| formula | case | theory | remark | result |
|---|---|---|---|---|
| amorphous indium-gallium oxide (1:2 In:Ga) | O atom (neighbours Ga at 1.88 Å (which has 5 O), In at 2.16 Å (5 O), In at 2.20 Å (5 O), Ga at 2.20 Å (5 O); 1.39 Å from the defect) at an O vacancy (charge 0; the missing O was bonded to 2 In and 2 Ga; nearest metals In at 1.8 Å, Ga at 2.1 Å, Ga at 2.1 Å, In at 2.6 Å and Ga at 3.3 Å) | LAK on r²SCAN geometries | such values missed their lab check; a learned potential made the glass; the sign means little, as η is near 1 | ¹⁷O C_Q 1.60 MHz; asymmetry parameter of the nuclear quadrupole interaction 0.96 |
| amorphous indium-zinc oxide (2:1 In:Zn) | O atom (bonded to 3 In and 1 Zn; 3.47 Å from the defect) at interstitial H (charge -1; as a hydroxyl; nearest metals In at 2.4 Å, In at 2.5 Å, Zn at 2.6 Å, In at 2.7 Å and In at 2.8 Å) | LAK on r²SCAN geometries | such values missed their lab check; a learned potential made the glass; it may ionize in a larger cell; metals trap two of the electrons, and in HSE06 such forms are almost never as stable as charge +1; includes a lasting rearrangement of the glass | ¹⁷O C_Q 2.60 MHz |
| amorphous In-Ga-Zn oxide (In:Ga:Zn = 1:4:1) | O atom (bonded to 3 Ga; 2.85 Å from the defect) at an O vacancy holding one H (charge +1; as H on metal; the missing O was bonded to 1 In and 3 Ga; nearest metals Ga at 1.9 Å, Ga at 2.1 Å, Ga at 2.5 Å, In at 2.5 Å and Ga at 3.2 Å) | LAK on r²SCAN geometries | such values missed their lab check; a learned potential made the glass | ¹⁷O C_Q 4.35 MHz |
| amorphous phase of In-Ga-Zn-O with 2:3:1 cation stoichiometry | O atom (bonded to 1 In and 2 Ga at 1.88 to 2.19 Å), defect-free quenched configuration #4 | HSE06 on r²SCAN geometries | such values missed their lab check; a learned potential made the glass | ¹⁷O C_Q 6.35 MHz |
| amorphous gallium-zinc oxide (1:1 Ga:Zn) | O atom (bonded to 1 Ga and 2 Zn at 1.81 to 1.99 Å), defect-free quenched configuration #6 | r2SCAN | such values missed their lab check; a learned potential made the glass | ¹⁷O C_Q 5.12 MHz; asymmetry parameter of the nuclear quadrupole interaction 0.47 |
| amorphous gallium-zinc oxide (1:5 Ga:Zn) | O atom (bonded to 4 Zn; 3.13 Å from the defect) at an O vacancy holding one H (charge +1; as H on metal; the missing O was bonded to 1 Ga and 2 Zn; nearest metals Ga at 1.7 Å, Zn at 1.9 Å, Zn at 2.1 Å, Ga at 3.2 Å and Zn at 3.2 Å) | HSE06 on r²SCAN geometries | such values missed their lab check; a learned potential made the glass | ¹⁷O C_Q -1.36 MHz |
| amorphous indium-gallium oxide (2:1 In:Ga) | O atom (bonded to 1 In and 2 Ga; to 2 In and 2 Ga without the defect; 3.35 Å from the defect) at an O vacancy with one H 2.6 Å away (charge -1; as H on metal; the missing O was bonded to 3 In and 1 Ga; the metals nearest to the vacant site are In at 1.7 Å, Ga at 2.2 Å, In at 2.2 Å, Ga at 2.5 Å and Ga at 3.5 Å) | LAK on r²SCAN geometries | such values missed their lab check; a learned potential made the glass; metals trap two of the electrons, and in HSE06 such forms are almost never as stable as charge +1 | ¹⁷O C_Q 4.75 MHz |
| amorphous phase of In-Ga-Zn-O with 3:2:1 cation stoichiometry | O atom (bonded to 2 In, 1 Ga and 1 Zn; 2.79 Å from the defect) at interstitial H (charge -1; as H on metal; nearest metals Zn at 1.8 Å, In at 1.8 Å, In at 2.7 Å, Zn at 3.3 Å and Zn at 3.3 Å) | HSE06 on r²SCAN geometries | such values missed their lab check; a learned potential made the glass; usually not the lowest form at this charge | ¹⁷O C_Q 1.56 MHz |
| amorphous indium-gallium oxide (1:5 In:Ga) | O atom (bonded to 3 Ga at 1.86 to 1.94 Å) (the lower in coupling of 2 such), defect-free quenched configuration #7 | HSE06 on r²SCAN geometries | such values missed their lab check; a learned potential made the glass | ¹⁷O C_Q 5.27 MHz |
| amorphous gallium-zinc oxide (5:1 Ga:Zn) | O atom (bonded to 3 Ga; 3.98 Å from the defect) at an O vacancy (charge 0; the missing O was bonded to 3 Ga; nearest metals Ga at 1.6 Å, Ga at 1.7 Å, Ga at 2.3 Å, Ga at 3.2 Å and Ga at 3.3 Å) | r2SCAN | such values missed their lab check; a learned potential made the glass; includes a lasting rearrangement of the glass | ¹⁷O C_Q 3.80 MHz; asymmetry parameter of the nuclear quadrupole interaction 0.15 |
| melt-quenched amorphous InGaZnO4 (quench rate 3 K/ps) | O atom (bonded to 1 In, 1 Ga and 1 Zn at 1.84 to 2.20 Å) (the higher in coupling of 2 such), defect-free quenched configuration #6 | HSE06 on r²SCAN geometries | such values missed their lab check; a learned potential made the glass | ¹⁷O C_Q 5.57 MHz |
| Ga2O3 in the amorphous state | O atom (neighbours Ga at 1.78 Å (which has 4 O), Ga at 1.86 Å (4 O), Ga at 2.10 Å (5 O); 2.37 Å from the defect) at an O vacancy holding one H (charge +1; as H on metal; the missing O was bonded to 3 Ga; nearest metals Ga at 1.9 Å, Ga at 2.2 Å, Ga at 2.2 Å, Ga at 3.2 Å and Ga at 3.4 Å) | r2SCAN | such values missed their lab check; a learned potential made the glass | ¹⁷O C_Q 5.57 MHz; asymmetry parameter of the nuclear quadrupole interaction 0.64 |
| amorphous indium-gallium oxide (1:1 In:Ga) | O atom (bonded to 3 In; 3.53 Å from the defect) at an O vacancy holding one H (charge -1; as H on metal; the missing O was bonded to 3 In and 1 Ga; nearest metals Ga at 1.5 Å, In at 2.4 Å, In at 2.4 Å, In at 2.5 Å and Ga at 3.6 Å) | r2SCAN | such values missed their lab check; a learned potential made the glass; it may ionize in a larger cell; metals trap two of the electrons, and in HSE06 such forms are almost never as stable as charge +1 | ¹⁷O C_Q 3.28 MHz; asymmetry parameter of the nuclear quadrupole interaction 0.86 |
| amorphous Ga-Zn oxide (Ga:Zn = 2:1) | O atom (bonded to 2 Ga and 1 Zn; 2.79 Å from the defect) at an O vacancy with one H 2.2 Å away (charge -1; as H on metal; the missing O was bonded to 2 Ga and 1 Zn; the metals nearest to the vacant site are Ga at 1.2 Å, Zn at 1.9 Å, Ga at 2.4 Å, Ga at 2.7 Å and Zn at 3.1 Å) | HSE06 on r²SCAN geometries | such values missed their lab check; a learned potential made the glass; metals trap two of the electrons | ¹⁷O C_Q 6.10 MHz |
| amorphous indium-zinc oxide (5:1 In:Zn) | O atom (bonded to 2 In and 2 Zn; 2.67 Å from the defect) at interstitial H (charge -1; as H on metal; nearest metals In at 1.9 Å, In at 1.9 Å, In at 3.1 Å, In at 3.3 Å and Zn at 3.4 Å) | HSE06 on r²SCAN geometries | such values missed their lab check; a learned potential made the glass; usually not the lowest form at this charge | ¹⁷O C_Q -2.55 MHz |
| amorphous phase of In-Ga-Zn-O with 1:3:6 cation stoichiometry | O atom (bonded to 1 Ga and 2 Zn; to 1 Ga and 3 Zn without the defect; 2.49 Å from the defect) at an O vacancy (charge +2; the missing O was bonded to 1 In, 1 Ga and 2 Zn; nearest metals Ga at 2.2 Å, Zn at 2.2 Å, Zn at 2.3 Å, In at 2.5 Å and Zn at 2.9 Å) | LAK on r²SCAN geometries | such values missed their lab check; a learned potential made the glass | ¹⁷O C_Q 3.83 MHz |
| amorphous phase of In-Ga-Zn-O with 1:1:2 cation stoichiometry | O atom (bonded to 1 In, 1 Ga and 1 Zn; to 1 In, 1 Ga and 2 Zn without the defect; 2.44 Å from the defect) at an O vacancy holding one H (charge +1; as H on metal; the missing O was bonded to 1 In and 2 Zn; nearest metals Zn at 1.9 Å, Zn at 1.9 Å, In at 2.8 Å, Ga at 3.2 Å and Ga at 3.4 Å) | HSE06 on r²SCAN geometries | such values missed their lab check; a learned potential made the glass | ¹⁷O C_Q 4.90 MHz |